Simulation summary

Calculations on IrNi2W (space group Pmmn) with r2SCAN meta-GGA yield an ε_2^inter(3 eV) of 28 and an ε_2^inter(5 eV) of 9.4.
Calculations on BiIn4Pd15 (space group P4/mmm) with r2SCAN meta-GGA yield an ε_2^inter(3 eV) of 11 and an ε_2^inter(5 eV) of 5.1.